At the MACE-MPA-0 (machine-learned potential) level, orthorhombic Sr3ZnCuO5 (space group Imm2) shows a formation energy of -2.2 eV per atom.
According to GGA-PBEsol, kotulskite (PdTe) (space group P63/mmc) (+2.4% biaxial strain in the (10-10) plane, other dimensions held) (remark: without LO-TO splitting) has a highest-frequency Γ mode without LO–TO splitting of 159 cm^-1.
At the r²SCAN level, tetragonal AgAlSnS4 (space group I-4) shows a frequency of the lowest Γ-point optical mode (negative values denote imaginary frequencies) of 57.58 cm^-1.
According to DD-RSH-CAM+SOC, trigonal ordered Zn0.25Cd0.75Te (space group P3m1) has a theoretical bandgap energy of 1.6 eV.
At the HSE level, cubic Dy2CuAu (space group Fm-3m) shows a mean atomic volume of 22 Å³ per atom.
According to PET-MAD-S 1.6 (machine-learned potential), AgAuSn (space group F-43m) has a K_0 of 80 GPa.
According to LDA, tetragonal Cd3IrAu2 (space group P4/mmm) has a density of states within about 0.2 eV of the Fermi energy of 0.372 states/eV per atom.
According to BLYP, triclinic TiAgF6 (space group P-1) ((001) biaxial strain, ε = +1%) has a net magnetic moment μ of 0.1 μB/atom.